First-principles data

Within LAK on r²SCAN geometries, an In atom (neighbours O at 2.02, 2.08, 2.12 and 2.15 Å; nearest metal Zn at 3.28 Å; 6.05 Å from the defect) at an O vacancy (charge +1; the missing O was bonded to 1 In, 1 Ga and 1 Zn; nearest metals In at 1.8 Å, Zn at 2.1 Å, Ga at 2.8 Å, In at 3.0 Å and Ga at 3.3 Å) in amorphous InGaZnO4 with a low mass density of 5.24 g cm⁻³ (remark: not checked against measurements; a learned potential made the glass; the isotropic part lacks core polarization; this form is never the stable one in HSE06) is found to have an A_iso(¹¹⁵In) of 33.6 MHz, a ¹¹⁵In hyperfine coupling tensor principal component (smallest in magnitude) of 33.3 MHz, a ¹¹⁵In HFCC (intermediate-magnitude principal component) of 33.4 MHz and a ¹¹⁵In hyperfine interaction along the principal axis of strongest coupling of 34.1 MHz.
Within r²SCAN on r²SCAN+rVV10 geometries, an O atom (in C9H24HfN3O3; bonded to O and C; accepting 2 H bonds from O) of the adsorbed product of the step O-Hf(NEtMe)3* + O3 → O-Hf(NEtMe)2(NMeCHMe-OOOH)* (earlier: Hf(NEtMe)4 binds at O-H and loses NEtMe as HNEtMe) on α-cristobalite SiO2(101) surface with 4.9 single silanol groups per nm² (areal coverage of 0.61 per square nanometer) (remark: the product may have lower forms; less sure, as electrons probably drifted into a level that the hole pulls down) is found to have a Q_Bader of O (final state, incl. core-hole charge) of -0.40 e and a gain in QTAIM electron population of the adsorbate due to the core hole (exaggerates the charge transfer) of 0.12.